In3Ga2AsSb4 [#8], (010) surface, 6.7 Å film | PBEsol | ionization potential (IP) 4.68 eV
CsAgS3 [#15], (001) surface, 10.3 Å film | r2SCAN | ionization potential (IP) 4.74 eV
cuprous iodide, free-standing 2D crystal | PBEsol | ionization potential (IP) 4.67 eV
MgCd3S3Se [#156], (11-20) surface, 8.3 Å film | LDA | ionization potential (IP) 6.17 eV